Compound; Symmetry; System; Functional; Remark; Result
monoclinic La4LuO9Y; #8; (100) plane strained biaxially by +1%, remaining dimensions unchanged; MACE-MPA-0 (machine-learned potential); -; "E_strain 1.777 meV/atom; mean in-plane stress σ∥ (positive = tensile) 1.769 GPa"
orthorhombic ordered PbZr0.5Ti0.5O3; #25; +0.5% (100) biaxial strain; LDA; -; "E_strain 0.468 meV/atom; mean in-plane stress σ∥ (positive = tensile) 1.096 GPa"
Na2Pt; P63/mmc; +0.5% biaxial strain in the (10-10) plane; LDA; -; "E_strain 0.183 meV/atom; mean in-plane stress σ∥ (positive = tensile) 0.318 GPa"
CoNi4Si10; R-3m; +1.5% uniaxial strain along [0001], other dimensions held; SevenNet-0 (machine-learned potential); -; "E_strain 1.708 meV/atom; stress along the uniaxial loading direction (positive for tension) 2.735 GPa"
trigonal ordered Ga0.75Al0.25N; #156; (10-10) plane strained biaxially by +2.4%, remaining dimensions unchanged; PBEsol; -; "E_strain 17.39 meV/atom; mean in-plane stress σ∥ (positive = tensile) 10.07 GPa"
orthorhombic Hf2N4NbTi; #31; -2% (001) biaxial strain; PET-OMAD-S (machine-learned potential); -; "E_strain 14.68 meV/atom; mean in-plane stress σ∥ (positive = tensile) -11.39 GPa"
tetragonal CaCu2O2; #141; +2.25% [110]/[001] shear strain; PBE; doubtful: the cell may not be fully relaxed; "E_strain 0.240 meV/atom; shear stress 0.422 GPa"
berndtite (tin(IV) sulfide); #164; +2.25% [11-20]/[0001] shear strain; PBE+D3(BJ); -; "E_strain 0.397 meV/atom; shear stress 0.248 GPa"
tetragonal As2BaCuRu; #119; (001) plane strained biaxially by +1.5%, remaining dimensions unchanged; r2SCAN; doubtful; E_strain 4.624 meV/atom
rock-salt lead(II) telluride; -; -0.5% (110) biaxial strain; PBE; -; "E_strain 0.438 meV/atom; mean in-plane stress σ∥ (positive = tensile) -0.381 GPa"
orthorhombic Co4NbTi; #51; +1.6% (010) biaxial strain; PET-OMat-S (machine-learned potential); -; "E_strain 7.027 meV/atom; mean in-plane stress σ∥ (positive = tensile) 5.367 GPa"
zinc-blende ZnSe; -; -1% axial strain in the [111] direction; PBE; -; "E_strain 0.658 meV/atom; stress along the uniaxial loading direction (positive for tension) -0.827 GPa"